N vacancy with added O near the interface of SiO2 on Si3N4 (model 2), 0.0 Å into the a-Si3N4 from interface 1
functional: HSE06 hybrid DFT
remark: one site in one model; not checked against measurements
oxygen binding energy (positive when bound, relative to the free atom) for a charge-conserving reaction at q = 0: 7.37 eV
oxygen binding energy (positive when bound, relative to the free atom) for a charge-conserving reaction at q = -1: 7.26 eV
E_b(O) at E_F = midgap of a-Si3N4 (vs. free O atom, E_b > 0 means bound): 7.37 eV
energy required to remove the O atom to a free atom, with the Fermi level at the CBM of amorphous Si3N4: 7.26 eV

a regular Ge-Ge bond with added O near the interface of nitrided GeO2 on Ge(001), 1.1 Å into the Ge from interface 2
functional: r2SCAN meta-GGA
remark: one site in one model; the defect moves or rebonds away from this site; not checked against measurements
oxygen binding energy (positive when bound, relative to the free atom) for a charge-conserving reaction at q = 0: 5.10 eV
binding energy relative to an isolated O atom with the Fermi level at the Ge valence band maximum (positive = bound): 5.10 eV
binding energy E_b with respect to a free O atom (E_F at Ge mid-gap, E_b > 0 if bound): 5.10 eV
energy gained on binding a free oxygen atom when the Fermi level lies at the conduction band minimum of germanium: 5.10 eV

V_N–O pair near the SiO2/GaN heterointerface on the polar faces, at a depth of 5.9 Å in GaN, measured from interface 2 between its N face (000-1) and SiO2
functional: HSE06 hybrid DFT
remark: one site in one model; not checked against measurements
oxygen binding energy (positive when bound, relative to the free atom) for a charge-conserving reaction at q = +1: 7.87 eV
binding energy relative to an isolated O atom with the Fermi level at midgap of GaN (positive = bound): 7.87 eV
energy cost of removing the bound O as a free atom with E_F at the conduction band edge of GaN: 7.59 eV

an N vacancy with added O near the interface of Al2O3 on GaN(0001), 6.2 Å into the GaN from interface 2, the N face, (000-1), of GaN against Al2O3
functional: HSE06 hybrid DFT
remark: one site in one model; not checked against measurements
oxygen binding energy (positive when bound, relative to the free atom) for a charge-conserving reaction at q = +1: 7.88 eV
energy gain upon attaching an isolated oxygen atom with the electron chemical potential at the VBM of GaN: 7.09 eV
binding energy relative to an isolated O atom with the Fermi level at midgap of GaN (positive = bound): 7.88 eV
energy cost of removing the bound O as a free atom with E_F at the conduction band edge of GaN: 7.57 eV